Simulation summary

* monoclinic HfO2 in P21/c, In on Hf's site next to Nb on Hf's site, charge +1, spin 1/2, about C1 symmetry, nucleus: O with 3 Hf at 2.04 to 2.15 Å, 2.73 Å from the atom with the most spin: PBEsol on HSE06 geometries isotropic hyperfine parameter a for ¹⁷O -5.50 MHz, electron–nuclear dipolar coupling constant T for ¹⁷O (A∥ = A_iso + 2T) -13.7 MHz, ¹⁷O CQ -1.47 MHz, spin density integrated over the atom's Voronoi cell 0.087 electrons
* rutile germanium(IV) oxide, vanadium-for-germanium substitution, charge -1, spin 1, about D2h symmetry, nucleus: O with 3 Ge at 1.87 to 1.92 Å, 3.94 Å from the atom with the most spin, mean of 8 alike: PBEsol on HSE06 geometries isotropic hyperfine parameter a for ¹⁷O -1.39 MHz, electron–nuclear dipolar coupling constant T for ¹⁷O (A∥ = A_iso + 2T) -0.17 MHz, ¹⁷O CQ 7.73 MHz, spin density integrated over the atom's Voronoi cell 0.001 electrons
* hafnium zirconate (HfZrO4) in Pc, nitrogen–gallium complex (N_O–Ga_Hf), polar orthorhombic phase, Hf and Zr in alternate (001) planes, charge -1, spin 1/2, on the O site with 2 Hf and 1 Zr at a mean 2.11 Å, about C1 symmetry, nucleus: O with 1 Hf at 2.03 Å and 2 Zr at 2.03 to 2.13 Å, 2.91 Å from the atom with the most spin: r²SCAN on HSE06 geometries (remark: this charge is never the stable one; in a test radical the isotropic part was over 25% off the all-electron value) isotropic hyperfine parameter a for ¹⁷O -7.63 MHz, electron–nuclear dipolar coupling constant T for ¹⁷O (A∥ = A_iso + 2T) -3.04 MHz
* theta-Al2O3 in C2/m, N on O's site next to N on O's site, charge +1, spin 1/2, on the O site with 3 Al at a mean 1.79 Å and the O site with 3 Al at a mean 1.79 Å, about C2h symmetry, nucleus: O with 3 Al at 1.75 to 1.89 Å, 2.98 Å from the atom with the most spin, mean of 4 alike: PBEsol on HSE06 geometries (remark: this charge is never the stable one) isotropic hyperfine parameter a for ¹⁷O -3.29 MHz, electron–nuclear dipolar coupling constant T for ¹⁷O (A∥ = A_iso + 2T) -2.62 MHz, ¹⁷O CQ 4.04 MHz, spin density integrated over the atom's Voronoi cell 0.015 electrons
* m-zirconium(IV) oxide, osmium-for-zirconium substitution, charge +2, spin 1, about C1 symmetry, nucleus: O with 1 Os at 2.02 Å and 3 Zr at 2.24 to 2.39 Å, 2.02 Å from the atom with the most spin: PBEsol on HSE06 geometries isotropic hyperfine parameter a for ¹⁷O -2.75 MHz, electron–nuclear dipolar coupling constant T for ¹⁷O (A∥ = A_iso + 2T) -4.75 MHz, ¹⁷O CQ -4.95 MHz, spin density integrated over the atom's Voronoi cell 0.104 electrons
* β-Ga2O3 in C2/m, Mg on Ga's site next to Zn on Ga's site, charge 0, spin 1, on the Ga site with 4 O at a mean 1.84 Å and the Ga site with 6 O at a mean 2.00 Å, about C1 symmetry, nucleus: O with 2 Ga at 1.90 to 2.06 Å and 1 Zn at 2.01 Å, 3.15 Å from the atom with the most spin: HSE06 (remark: the ground state is unsure) isotropic hyperfine parameter a for ¹⁷O -32.9 MHz, electron–nuclear dipolar coupling constant T for ¹⁷O (A∥ = A_iso + 2T) -56.9 MHz, ¹⁷O CQ -10.1 MHz, EFG asymmetry parameter η 0.28, spin density integrated over the atom's Voronoi cell 0.732 electrons, s-projected spin magnetization within the atom's PAW sphere 0.013 electrons
* rock-salt magnesium monoxide, cadmium-for-magnesium substitution, charge +1, spin 1/2, about D2h symmetry, nucleus: O with 5 Mg at 2.12 to 2.16 Å and 1 Cd at 2.14 Å, with the most spin, mean of 2 alike: DD-PBE0 on HSE06 geometries isotropic hyperfine parameter a for ¹⁷O -31.8 MHz, electron–nuclear dipolar coupling constant T for ¹⁷O (A∥ = A_iso + 2T) -39.5 MHz, ¹⁷O CQ -6.09 MHz, spin density integrated over the atom's Voronoi cell 0.236 electrons